| compound | space group | case | theory | remark | result |
|---|---|---|---|---|---|
| fully H-covered Si(111) (one terminal H per top Si) | - | C atom (in C5H9O2; bonded to H, O and 2 C) of reacted acetylacetone (enol) (turned into C5H9O2 (with H from the slab, on Si)), coverage 0.87 per nm² | HSE06 ΔSCF on r2SCAN+rVV10 geometries | not checked against measurements; other products may be lower | core-level C 1s binding-energy shift (relative to C bonded to O and 2 C in gaseous Hacac, 1.25, 1.43 and 1.50 Å from its heavy neighbours) -1.96 eV |
| wurtzite gallium nitride | P6$_3$mc, no. 186 | B$_{Ga}$–B$_{Ga}$, charge +1, spin 1/2, about C1 symmetry, nucleus: N with 1 B at 1.60 Å and 2 Ga at 2.00 to 2.01 Å, with the most spin | HSE06 hybrid DFT | - | net p spin on the atom (in its PAW sphere) 0.539 electrons |
| wurtzite AlN with 4.17% Sr and 4.17% Sn on the cation sublattice | - | stress-free, one quasi-random Al44Sr2Sn2N48 cell, uniform polarization reversal through the layered hexagonal structure | r2SCAN meta-GGA | not checked against measurements | switching barrier 279.2 meV per formula unit; energy of the reversed state relative to the start, with the dopants left in place 7.7 meV per formula unit; spontaneous polarization (half the charge switched along c) 130.0 μC/cm² |
| Si3N4 | - | recoiling Si atom, β-Si3N4 structure, bonded to 4 N, 182-atom cell at 0 K, kicked along [-0.23 -0.31 0.54 1], 41° from pointing at a bonded neighbour, on a line that passes 0.8 Å from the N atom 3.8 Å ahead, one trajectory after a recoil of 56.3 eV | r2SCAN molecular dynamics | - | potential energy over the perfect crystal's (at 36.22 fs) 36.83 eV; potential energy over the perfect crystal's (at 56.3 fs) 40.08 eV; potential energy over the perfect crystal's (at 83.27 fs) 38.35 eV; potential energy over the perfect crystal's (at 124.15 fs) 35.28 eV; potential energy over the perfect crystal's (at 184.66 fs) 30.35 eV; potential energy over the perfect crystal's (at 277.88 fs) 27.25 eV |
| HfO$_2$ (Pca2₁) doped with Sn at 6.25% of the cation sublattice | - | (111) film at -2% biaxial strain, one quasi-random Hf30Sn2O64 cell, single domain, axis 1 the long one and 3 along the polarization as counted from fluorite | DFT-LDA | not checked against measurements | elastic constant C44 99 GPa; elastic constant C55 108 GPa; elastic constant C66 152 GPa |
| underdense amorphous InGaZnO$_4$ of density 5.53 g/cm³ | - | Zn atom (bonded to 4 O at 1.91 to 2.03 Å), defect-free, quenched sample 7 | r2SCAN with semicore states | such values missed their lab check; a learned potential made the glass; the sign means little, as η is near 1 | quadrupole coupling C_Q of ⁶⁷Zn -22.6 MHz |
| amorphous In-Ga-O with In:Ga = 1:1 | - | O atom (neighbours Ga at 1.83 Å (which has 4 O), Ga at 1.92 Å (4 O), In at 2.12 Å (5 O); 3.94 Å from the defect) at an O vacancy (charge +2; the missing O was bonded to 1 In and 2 Ga; nearest metals Ga at 1.7 Å, Ga at 1.8 Å, In at 2.1 Å, Ga at 3.0 Å and Ga at 3.2 Å) | LAK with a full core hole on r2SCAN geometries | such values missed their lab check; a learned potential made the glass | shift of the onset of the O K-edge absorption (relative to the same atom without the defect) 0.38 eV; shift of the centroid of the O K-edge absorption (relative to the same atom without the defect) -0.33 eV |
| diamond-cubic Ge | Fd-3m | Mo on Ge's site, net spin 2 μB at charge 0 and 1 μB at charge -1 | HISS | the spin is unsure; such values missed their lab check | emission width at 0 K (hole capture at charge -1) 0.09 eV |